{"formula": "hydroxylated wurtzite ZnO(0001), with 5.6 bridging OH per nm²", "case": "surface Zn atom (bonded to 3 O, and to O of the adsorbate; 1.4 Å below the adsorbate-free surface's top heavy atom; one of 2 alike) beside the adsorbed product of the step OH* + HCOOH → O2CH* + H2O, coverage 0.92 per nm²", "xc": "HSE06 ΔSCF on r2SCAN+rVV10 geometries", "remark": "the slab has an unscreened polarization field; the slab's own field lowers the top's lines by roughly 0.2 eV against the substrate's; the product may have lower forms", "Zn 2p3/2 BE shift from the substrate signal [eV]": 0.25}